Calculated properties

1. lithium oxide (LiO<sub>2</sub>) [Pbca]: r2SCAN shifted to the HSE06 gap refractive index at 589 nm (along a) 2.00, refractive index at 589 nm (along b) 1.95, refractive index at 589 nm (along c) 1.69
2. IrP<sub>3</sub>O<sub>9</sub> [P-1]: r2SCAN shifted to the HSE06 gap refractive index at 589 nm (along b) 1.63, refractive index at 589 nm (at 19° from c) 1.68, refractive index at 589 nm (at 15° from a) 1.70
3. Li2PbPuSe4 [P2/m]: r2SCAN shifted to the HSE06 gap refractive index at 589 nm (at 28° from a) 2.72, refractive index at 589 nm (at 48° from c) 2.90, refractive index at 589 nm (along b) 3.05
4. cesium potassium hafnium selenide (CsKHfSe<sub>3</sub>) [C2/c]: r2SCAN+rVV10 shifted to the HSE06 gap refractive index at 589 nm (nearly perpendicular to the bc plane) 2.17, refractive index at 589 nm (along b) 2.36, refractive index at 589 nm (at 8° from c) 2.48
5. Rb2SbCl3F2 [P-1]: r2SCAN+rVV10 shifted to the HSE06 gap refractive index at 589 nm (nearly perpendicular to the ab plane) 1.80, refractive index at 589 nm (at 30° from a) 1.85, refractive index at 589 nm (at 59° from b) 1.89
6. potassium yttrium neptunium sulfide (K<sub>4</sub>Y<sub>3</sub>NpS<sub>8</sub>) [R-3m]: r2SCAN+rVV10 shifted to the HSE06 gap refractive index at 589 nm (across c) 2.57, refractive index at 589 nm (along c) 2.14
7. AcCoSeO<sub>6</sub> [P312]: r2SCAN+U shifted to the HSE06 gap refractive index at 589 nm (across c) 2.09, refractive index at 589 nm (along c) 2.01
8. lead magnesium tantalum oxide (Pb<sub>3</sub>MgTa<sub>2</sub>O<sub>9</sub>) [P-3m1]: r2SCAN shifted to the HSE06 gap+SOC refractive index at 589 nm (across c) 2.58, refractive index at 589 nm (along c) 2.57 [experiment: Pb3MgTa2O9 (cubic perovskite, Pm-3m): refractive index 2.475 (single crystal)]
9. CsSn3Br7 [C2/m]: r2SCAN+rVV10 shifted to the HSE06 gap refractive index at 589 nm (at 30° from c) 2.42, refractive index at 589 nm (at 43° from a) 2.57, refractive index at 589 nm (along b) 2.75
10. C<sub>12</sub>H<sub>13</sub>Br<sub>2</sub>OP [Cc]: r2SCAN+rVV10 shifted to the HSE06 gap refractive index at 589 nm (at 18° from a) 1.78, refractive index at 589 nm (along b) 1.82, refractive index at 589 nm (at 48° from c) 1.92
11. Sb<sub>2</sub>Se [P1]: r2SCAN+rVV10 shifted to the HSE06 gap refractive index at 589 nm (at 43° from b) 3.07, refractive index at 589 nm (at 21° from a) 4.51, refractive index at 589 nm (at 14° from c) 5.15
12. orthorhombic BaNb<sub>2</sub>O<sub>6</sub> [C222<sub>1</sub>]: r2SCAN shifted to the HSE06 gap refractive index at 589 nm (along a) 2.26, refractive index at 589 nm (along b) 2.25, refractive index at 589 nm (along c) 2.17
13. sodium lithium tungsten sulfide (NaLiWS<sub>4</sub>) [Cmcm]: r2SCAN+rVV10 shifted to the HSE06 gap refractive index at 589 nm (along a) 2.49, refractive index at 589 nm (along b) 2.56, refractive index at 589 nm (along c) 2.53
14. GdPoAt [Pmmn]: r2SCAN+rVV10 shifted to the HSE06 gap refractive index at 589 nm (along a) 3.31, refractive index at 589 nm (along b) 3.71, refractive index at 589 nm (along c) 2.95
15. francium silver fluoride (FrAgF<sub>4</sub>) [Immm]: r2SCAN shifted to the HSE06 gap refractive index at 589 nm (along a) 1.51, refractive index at 589 nm (along b) 1.86, refractive index at 589 nm (along c) 1.86
16. Cs2Ga2As2O7 [Imm2]: r2SCAN shifted to the HSE06 gap refractive index at 589 nm (along a) 1.76, refractive index at 589 nm (along b) 1.72, refractive index at 589 nm (along c) 1.76